Within r2SCAN, the Ca(Al)–Ga(Al) pair in corundum (Al2O3) (charge -1) (remark: such values missed their lab check) is found to have an initial-state O 1s BE shift vs. pristine bulk (one atom, 3.0 Å from defect center) of -0.65 eV, an initial-state O 1s BE shift vs. pristine bulk (one atom, 3.1 Å from defect center) of -1.01 eV, an initial-state O 1s BE shift vs. pristine bulk (one atom, 3.2 Å from defect center) of -0.09 eV, an initial-state O 1s BE shift vs. pristine bulk (one atom, 3.4 Å from defect center) of -1.16 eV and an initial-state O 1s BE shift vs. pristine bulk (one atom, 4.9 Å from defect center) of -0.61 eV.
Within r2SCAN, the La(Zr)–Sc(Hf) pair in ordered Hf0.5Zr0.5O2 (Pc) (polar orthorhombic phase, Hf and Zr in alternate (001) planes, charge 0) (remark: such values missed their lab check) is found to have an initial-state O 1s BE shift vs. pristine bulk (one atom, 1.4 Å from defect center) of 2.96 eV, an initial-state O 1s BE shift vs. pristine bulk (one atom, 2.1 Å from defect center) of -0.12 eV, an initial-state O 1s BE shift vs. pristine bulk (one atom, 2.2 Å from defect center) of -0.18 eV, an initial-state O 1s BE shift vs. pristine bulk (one atom, 2.6 Å from defect center) of -0.28 eV, an initial-state O 1s BE shift vs. pristine bulk (one atom at 2.7 Å from the defect center, lower-valued of 2 distinct environments there) of -0.20 eV and an O 1s BE shift vs. defect-free bulk in the initial-state approximation (single atom 2.7 Å from the defect centre, higher-valued of 2 environments at this distance) of 2.70 eV.
The F(O)–Si(Ge) pair in α-quartz GeO2 (charge +1) was studied in r2SCAN (remark: such values missed their lab check), where its initial-state O 1s BE shift vs. pristine bulk (one atom, 3.5 Å from defect center) equals 0.19 eV, its initial-state Ge 2p BE shift vs. pristine bulk (one atom, 3.5 Å from defect center) equals 0.55 eV, its initial-state O 1s BE shift vs. pristine bulk (one atom, 3.8 Å from defect center) equals 0.37 eV, its initial-state Ge 2p BE shift vs. pristine bulk (one atom, 3.8 Å from defect center) equals 0.69 eV, its initial-state Ge 2p BE shift vs. pristine bulk (one atom, 3.9 Å from defect center) equals 0.37 eV and its initial-state O 1s BE shift vs. pristine bulk (one atom, 4.2 Å from defect center) equals 2.41 eV.
The Sc(Hf)–Sn(Hf) pair in m-HfO2 (charge -1) was studied in r2SCAN (remark: such values missed their lab check), where its initial-state O 1s BE shift vs. pristine bulk (one atom, 0.9 Å from defect center) equals -0.12 eV, its initial-state O 1s BE shift vs. pristine bulk (one atom at 2.2 Å from the defect center, lower-valued of 2 distinct environments there) equals -0.44 eV, its O 1s BE shift vs. defect-free bulk in the initial-state approximation (single atom 2.2 Å from the defect centre, higher-valued of 2 environments at this distance) equals -0.07 eV, its initial-state O 1s BE shift vs. pristine bulk (one atom, 2.4 Å from defect center) equals -0.40 eV, its initial-state O 1s BE shift vs. pristine bulk (one atom at 2.8 Å from the defect center, lower-valued of 2 distinct environments there) equals -0.45 eV and its O 1s BE shift vs. defect-free bulk in the initial-state approximation (single atom 2.8 Å from the defect centre, higher-valued of 2 environments at this distance) equals -0.07 eV.